{"formula": "Al1 Bi2 O6 Sc1", "sg": "P2_1/c", "case": "p-type carriers", "xc": "HSE06 with spin–orbit coupling", "Seebeck coefficient at 900 K and a carrier concentration of 1e+18 cm⁻³ [uV/K]": 744, "Seebeck coefficient at 900 K and a carrier concentration of 1e+19 cm⁻³ [uV/K]": 546, "Seebeck coefficient at 900 K and a carrier concentration of 1e+20 cm⁻³ [uV/K]": 349, "Seebeck coefficient at 900 K and a carrier concentration of 1e+21 cm⁻³ [uV/K]": 163}